DFT results

| formula | space group | system | method | calculated band gap with spin-orbit coupling [eV] | calculated least direct gap [eV] | calculated gap bowing [eV] |
|---|---|---|---|---|---|---|
| GeSe<sub>1.5</sub>S<sub>0.5</sub> | No. 43 | configurationally random alloy | HSE | 2.62 | 2.77 | 0.68 |